Sn₃Si₃C₄Ge₂ (P3m1), +1% uniaxial deformation along [11̄00]; vdW-DF-cx; density of states within about 0.4 eV of the Fermi level: 0.148 states/eV per atom
Hf₂WMo₃N₆ (P3m1), pressure: 3 GPa; PBEsol; density of states within about 0.4 eV of the Fermi level: 0.383 states/eV per atom
HgBi₂ (Fmmm); revPBE; density of states within about 0.4 eV of the Fermi level: 0.382 states/eV per atom
Ta₄WTiC₆ (C2/m); PBE; density of states within about 0.4 eV of the Fermi level: 0.335 states/eV per atom
HfVTi₂O₈ (Cmmm), +0.8% uniaxial deformation along [100]; PBEsol (remark: doubtful); density of states within about 0.4 eV of the Fermi level: 0.276 states/eV per atom; spin polarisation near the Fermi level: 89.93 %
CaMnSO2 (P4/mmm); WC; density of states within about 0.4 eV of the Fermi level: 0.286 states/eV per atom; largest spin moment on one atom: 2.044 μB
Ti₂WMoAl₁₂ (P4/mmm); PBE; density of states within about 0.4 eV of the Fermi level: 0.347 states/eV per atom
Ag₂ZnSiH₈ (P3m1); LDA; density of states within about 0.4 eV of the Fermi level: 0.131 states/eV per atom
VO2 (I4/m); r²SCAN; density of states within about 0.4 eV of the Fermi level: 0.398 states/eV per atom; spin polarisation near the Fermi level: 99.94 %; largest spin moment on one atom: 0.844 μB
Nb7MoN8 (Pmm2), +2.4% biaxial strain in the (010) plane; rev-vdW-DF2; density of states within about 0.4 eV of the Fermi level: 0.261 states/eV per atom
CuZn₃SbO₆ (R3̄c); PBEsol (remark: doubtful); density of states within about 0.4 eV of the Fermi level: 0.087 states/eV per atom
HfTiSiGe (Pm); WC; density of states within about 0.4 eV of the Fermi level: 0.522 states/eV per atom
spinel LiTi₂O₄ (Fd3̄m), ε_biax = +1.5% in the (001) plane; PBEsol+U; density of states within about 0.4 eV of the Fermi level: 0.318 states/eV per atom
Sn₂Si₄C₅Ge (P3m1); PBEsol; density of states within about 0.4 eV of the Fermi level: 0.164 states/eV per atom
FeZnAsCl (Cm), ε_biax = +2.4% in the (001) plane; LDA (remark: doubtful); density of states within about 0.4 eV of the Fermi level: 0.922 states/eV per atom
Ti₈N₅ (P4̄m2), ε_biax = -0.75% in the (100) plane; r²SCAN; density of states within about 0.4 eV of the Fermi level: 0.545 states/eV per atom; energy relative to the unstrained cell: 1.438 meV/atom; mean in-plane stress, positive in tension: -2.467 GPa